Formula & Symmetry & Case & Functional & Result \\
\hline
tetragonal AgInS2 & - & substitutional iron impurity at the indium site (Fe_In) & DD-RSH-CAM & emission FWHM at 300 K for hole capture in charge state -1 0.34 eV \\
FeCoSn4(101) & #97 & terminated by half a plane of Sn over Sn and Co and, on the other side, terminated by half a plane of Sn over Fe & r2SCAN & surface energy averaged over both terminations 0.70 J m-2; isotropic part of the mean tensile surface stress 1.3 N/m \\